First-principles data

Ti2WMoC4 (space group R3m), (11-20) surface, 7.6 Å film | LDA | density of states within about 0.2 eV of the Fermi level: 0.432 states/eV per atom
HgZnS$_2$, film with its surfaces parallel to the (100) planes, ~10 Å thick, indexed on the ordered crystal's axes, outermost S replaced by Se | GGA-PBEsol | calculated smallest direct gap: 1.219 eV